First-principles data

We ran r2SCAN ΔSCF on r2SCAN+rVV10 geometries on a surface Ni atom (bonded to 9 Ni, and to N of the adsorbate; 0.1 Å above the adsorbate-free surface's top heavy atom; one of 3 alike) beside the adsorbed product of the step Ti(NMe2)4 → Ti(NMe2)3* + NMe2* on bare Ni(111) (coverage 1.20 per nm²) (remark: its lab check passed, but had no case like this; the product may have lower forms; about the mean of a spin-split line) and found that its Ni 2p3/2 binding energy shift relative to the substrate peak is 0.08 eV, its initial-state Ni 2p3/2 chemical shift referenced to the substrate signal is -0.16 eV and its Ni 2p3/2 final-state shift vs. the substrate line is 0.24 eV.